DFT results

GGA-PBEsol gives the band of the symmetric N-C stretch of CH3 bonded to N (mixed with the rock of CH3 bonded to N; Si-N stretch of N bonded to two C and Si; the higher in wavenumber of 2 such; one mode per cell) at the reacting site after the step O-SiMe3* + SiH(NMe2)3 → O-SiH(NMe2)2* + SiMe3(NMe2) (earlier: SiMe3(NMe2) binds at O-H and loses NMe2 as HNMe2) on (101) surface of α-cristobalite SiO₂ with 4.9 Q³ silanols/nm² (A_cell = 1.6 nm²) (remark: not checked against measurements; the product may have lower forms) a surface-normal component of the infrared intensity per cell of 33 km/mol.
r²SCAN+rVV10 gives the band of the bend of OH bonded to two Hf (the 4th highest in wavenumber of 5 such; one mode per cell) at the reacting site before the step O-H* + MoO2Cl2 → O-MoO2Cl* + HCl on amorphous HfO₂ surface with 6.7 OH groups per nm² (A_cell = 1.2 nm²) (remark: such values missed their lab check in r2SCAN+rVV10; one small patch, and a learned potential made the glass) a harmonic frequency ω of 722 cm-1 and a harmonic wavenumber after deuteration (H → D) of 527 cm-1.
r²SCAN+rVV10 predicts that a slab model of the tetragonal ZrO₂ (101) surface (P42/nmc, free-standing, 5 cation layers) (Miller indices referred to a 3.6 × 3.6 × 5.2 Å cell, 3 NH₃ adsorbed per 45 Å² surface cell on each side) (remark: not checked against measurements) has a longitudinal surface stress along the 7.19 Å edge of the surface cell (negative if compressive) of 0.13 N/m and an absolute value of the shear surface stress τxy with x parallel to the 7.19 Å lattice vector of 1.25 N/m.
r²SCAN+rVV10 gives the band of the skeletal bend at C bonded to two C and O (mixed with the Cu-O stretch of O bonded to C and Cu; the 3rd highest in wavenumber of 4 such; one mode per cell) at the reacting site after the step Cu(acac)2 → Cu(acac)* + acac* on pristine Ru(0001) slab (A_cell = 1.0 nm²) (remark: the product may have lower forms) a proportion of the band due to the named motion of 29 %.
PBE0-D3(BJ)//ωB97X-D3(BJ) predicts that the gas-phase dissociative electron attachment e⁻ + ScCp2Br → ScCp2⁻ + Br (remark: not checked against measurements; a ground state's spin is unsure) has a thermodynamic threshold (T = 0 K) of 4.25 eV.
r²SCAN+rVV10 gives the band of the scissor of BH2 bonded to two Ge (one mode per cell) at the reacting site after the step B2H6(g) → BH3* + BH3(g) (at two bonded surface atoms (bare Ge and bare Ge)) on otherwise H-covered Si(110) (1.3 nm² cell) (remark: not checked against measurements; the product may have lower forms) a surface-normal component of the infrared intensity per cell of 32 km/mol.